Simulation summary

[r²SCAN] M-type LuTaO4 [C2/c], Pd substituting for Lu, 1 in 4: net spin magnetic moment per cell = 1 Bohr magnetons, maximum spin magnetic moment on a single atom = 0.575 Bohr magnetons
[PBEsol] V₃Te [Pm3̄n, cubic]: Poisson's ratio (Voigt–Reuss–Hill average) = 0.264, polycrystalline longitudinal elastic wave velocity vl = 6.462 km s⁻¹, transverse elastic wave velocity in the polycrystal = 3.657 km s⁻¹, θD from elastic constants = 499.1 K